Mo (space group Im-3m), solute Cu on the (110) surface, unreconstructed, with the step along [1-11], on the vicinal (5 4 -1) surface with terraces 11.5 Å wide, one Cu per 8.1 Å of step | PBEsol (remark: not checked against measurements) | E_terrace − E_step (total energies at the most stable site of each kind, positive if the step is preferred) 0.32 eV | change in step formation energy per unit length when Cu moves from a terrace site to a step site -39 meV/Å | log10 of the step-to-terrace site occupancy ratio (most stable site of each, dilute Boltzmann estimate at 25 °C) 5.4 | log10 of the step-to-terrace site occupancy ratio (most stable site of each, dilute Boltzmann estimate at 200 °C) 3.4 | log10 of the step-to-terrace site occupancy ratio (most stable site of each, dilute Boltzmann estimate at 400 °C) 2.4
cubic copper (space group Fm-3m, No. 225), Si solute atom at the (100) surface, unreconstructed vicinal (9 -1 1) surface, steps along [011], terrace width 11.4 Å, one Si atom per 7.6 Å of step length | PBEsol (remark: not checked against measurements) | E_terrace − E_step (total energies at the most stable site of each kind, positive if the step is preferred) 0.12 eV | change in step formation energy per unit length when Si moves from a terrace site to a step site -16 meV/Å | log10 of the step-to-terrace site occupancy ratio (most stable site of each, dilute Boltzmann estimate at 25 °C) 2.1 | log10 of the step-to-terrace site occupancy ratio (most stable site of each, dilute Boltzmann estimate at 200 °C) 1.3 | log10 of the step-to-terrace site occupancy ratio (most stable site of each, dilute Boltzmann estimate at 400 °C) 0.9